Simulation summary

monoclinic CdN₄ (C2/m) by GGA-PBEsol → mean distance from the N site to its first shell of neighbours 1.534 Å